DFT results

PtTeF2 (space group P21/m) | GW (G0W0 from PBE) | computed minimum vertical band gap: 2.005 eV